Simulation summary

r²SCAN run on Ti5FeRu4 (P4/mmm) finished: maximum integrated spin magnetization within an atomic sphere = 1.36 Bohr magnetons
r²SCAN run on CuAu3 (Pm-3m, cubic) finished: avg. Bader vol. (Cu) = 11.4 Å^3, avg. Bader vol. (Au) = 17.7 Å^3
r2SCAN+rVV10 run on Nb3ICl7 (P3m1) finished: basal-plane hole effective mass = 3.8 m₀, hole effective mass along [001] = 19 m₀
r2SCAN+rVV10 run on Fr2ThBr6 (Fm-3m, cubic) finished: average partial charge on francium by Bader partitioning = 0.87 e, average partial charge on thorium by Bader partitioning = 2.43 e, average partial charge on bromine by Bader partitioning = -0.69 e
r²SCAN run on CaAgBiS3 (P21/m, monoclinic) finished: valence-band separation Ev1 − Ev2 = 0.17 eV
r²SCAN run on HfZr3C2S2 (P3m1) finished: volume-normalised absorption cross-section of a small spherical particle in water over 400–700 nm = 22 μm²/μm³, volume-normalised absorption cross-section of a small spherical particle in water over 700–1350 nm = 5.6 μm²/μm³
r²SCAN run on Y5Ge3C (P63/mcm, hexagonal) finished: imaginary part of the interband dielectric function at 0.5 eV = 20, imaginary part of the interband dielectric function at 0.75 eV = 16, imaginary part of the interband dielectric function at 1 eV = 23, imaginary part of the interband dielectric function at 1.25 eV = 26, imaginary part of the interband dielectric function at 1.5 eV = 16, imaginary part of the interband dielectric function at 2 eV = 13
r²SCAN run on Y3Ti3Rh9Si2 (P-62m, hexagonal) finished: average partial charge on yttrium by Bader partitioning = 1.73 e, average partial charge on titanium by Bader partitioning = 1.46 e, average partial charge on rhodium by Bader partitioning = -1.21 e, average partial charge on silicon by Bader partitioning = 0.65 e